Calculated properties

| Crystal | Space group | Case | Theory | Remark | Result |
|---|---|---|---|---|---|
| gas-phase insertion WH2Cp2 + SiHCl → WH(SiH2Cl)Cp2 | - | - | PW6B95-D3(BJ)//ωB97X-D3(BJ) | the same calculation in ωB97M-V missed its lab check on transition metals' reaction enthalpies | reaction enthalpy at 298 K -252.0 kJ/mol |
| a-InGaZnO$_{4}$ at a low density of 5.24 g/cm³ | - | Ga atom (bonded to 4 O; 2.85 Å from the defect) at an O vacancy with one H 2.8 Å away (charge -1; as H on metal; the missing O was bonded to 2 Ga and 2 Zn; the metals nearest to the vacant site are Ga at 1.5 Å, Ga at 1.6 Å, Zn at 2.5 Å, Zn at 2.8 Å and Ga at 3.6 Å) | r²SCAN | not checked against measurements; a learned potential made the glass; metals trap two of the electrons, and in HSE06 such forms are almost never as stable as charge +1; without the cell's charged background, about 0.2 eV higher per unit of positive charge; with the core hole its sign may differ | initial-state Ga 1s binding-energy shift (relative to its element's mean in the defect-free film) -0.02 eV; initial-state Ga 1s binding-energy shift (relative to the same atom without the defect) -0.09 eV |
| zinc-blende SiGe | F-43m | P on Si's site next to a vacancy of Ge, an ordered alloy, net spin 1 μB at charge 0 and 0 μB at charge -1 | DD-r2SCAN | the same atoms are lower as another defect; a lower electronic state was found; other motions may carry the capture; such barriers missed their lab check, and real ones can be far lower | Marcus capture barrier (electron capture at charge 0) 0.11 eV |
| Mo | Im$\bar{3}$m, No. 229 | Mo-site Nb at an edge dislocation with b ∥ ⟨100⟩, Burgers vector ⟨100⟩, line along ⟨011⟩, glide plane (011), one defect per 8.9 Å of line | PBEsol | the same calculation in r2SCAN missed its lab check in other metals | binding energy to the dislocation (positive if they attract) 0.27 eV |
| glassy Ga$_{2}$O$_{3}$ | - | O atom (bonded to 4 Ga; 2.84 Å from the defect) at interstitial H (charge +1; as a hydroxyl; nearest metals Ga at 2.5 Å, Ga at 2.5 Å, Ga at 2.7 Å, Ga at 2.9 Å and Ga at 3.1 Å) | LAK on r2SCAN geometries | such values missed their lab check; a learned potential made the glass | quadrupole coupling C_Q of ¹⁷O -1.19 MHz |
| cubic SrTiO3 | Pm-3m | Pt on Sr's site, in the growth that favours it most, with chemical potentials relative to the elements of 0 eV for Pt and -6.15 eV for Sr | r2SCAN with HSE06 band edges | not checked against measurements | formation energy with Fermi level at valence band top (charge +5) -3.43 eV; formation energy with Fermi level at valence band top (charge +3) -0.66 eV; formation energy with Fermi level at valence band top (charge +2) -0.33 eV; formation energy with Fermi level at valence band top (charge +1) 0.32 eV; formation energy with Fermi level at valence band top (charge 0) 1.90 eV; formation energy with Fermi level in mid gap 1.90 eV |
| TS2 of aqueous OH⁻/N(CH$_{3}$)$_{4}$⁺ etching of the Si-N bond in Si(NH$_{2}$)(OH)$_{2}$-N(SiH$_{3}$)$_{2}$, a silicon nitride cluster | - | 3 further explicit waters, etchant at 1 mol/L, its parts already together, associative path; at this point: H transfer | B3LYP-D4/C-PCM | - | Si-N distance (bond to the leaving group) 1.783 Å; magnitude of the imaginary frequency 1008 cm-1 |
| AlIn$_{3}$As$_{4}$ | P$\bar{4}$3m, No. 215 | vanadium-for-indium substitution, an ordered alloy | r2SCAN+rVV10 with HSE06 band edges | spin-orbit coupling matters here, and is left out; less sure for a partly filled d or f shell; a charge may not be stable; this method missed its lab check | transition level above valence band (+1/0) 0.05 eV; transition level below conduction band (+1/0) 0.99 eV |
| cubic Y$_{2}$O$_{3}$ | - | defect pair of a zirconium-for-yttrium substitution and an oxygen self-interstitial, charge 0, spin 1/2, on the Y site with 6 O at a mean 2.28 Å, about C1 symmetry, nucleus: O with 1 Zr at 2.15 Å and 3 Y at 2.22 to 2.34 Å, 2.51 Å from the atom with the most spin | PBEsol on HSE06 geometries | this charge is never the stable one | isotropic ¹⁷O hyperfine coupling a -3.38 MHz; axial ¹⁷O hyperfine coupling b (A∥ = a + 2b) -5.28 MHz; quadrupole coupling eQVzz/h of ¹⁷O -1.59 MHz; net spin on the atom (in its Voronoi cell) 0.031 electrons |
| BN | F-43m | Ni on B's site, charge 0, spin 3/2, about Td symmetry, nucleus: N with 4 B at 1.55 to 1.57 Å, 3.97 Å from the atom with the most spin, mean of 12 alike | DD-PBE0 on HSE06 geometries | - | isotropic ¹⁴N hyperfine coupling a 1.35 MHz; axial ¹⁴N hyperfine coupling b (A∥ = a + 2b) 0.36 MHz; quadrupole coupling eQVzz/h of ¹⁴N -0.26 MHz; net spin on the atom (in its Voronoi cell) 0.015 electrons |
| α-AlF$_{3}$(01$\bar{1}$2) at its fivefold-coordinated site | - | ligand transfer F* + BCl3 → Cl* + BFCl2, which hands Cl to a top Al atom (originally bonded to 5 F; already with 1 Cl in place of as many F), 1.92 nm² cell | ωB97M-V//r2SCAN+rVV10 | r2SCAN+rVV10 missed its lab check on barriers; no saddle was found; other bonds change too; the ligand ends on another atom | activation barrier (from the adsorbed state) 0.55 eV |
| gas-phase reaction SnCl2 + (CH3)2NNH2 → Sn(CH3N(CH3)NH)Cl + HCl | - | - | r2SCAN-D4//ωB97X-D3(BJ) | - | reaction enthalpy at 298 K 69.4 kJ/mol |